Computed values

HSE06-D3(BJ)//r2SCAN+rVV10 gives the reaction O-[C3H9Si]* + WOCl4 → O-WCl4(O[C3H9Si])* at a full inhibitor layer of (dimethylamino)trimethylsilane (bound by SiMe3(NMe2) + H* → SiC3H9* + C2H7N; 2.7 per nm²) on amorphous Al2O3 with 7.2 OH per nm² (1.11 nm² cell) (remark: not checked against measurements; one patch of a glass that a learned potential made; the slab has a lower form) an E_TS − E(separated reactants) of 0.82 eV, an energy barrier with respect to the adsorbed state of 1.70 eV and an E(adsorbed products) − E(separated reactants) of -1.06 eV.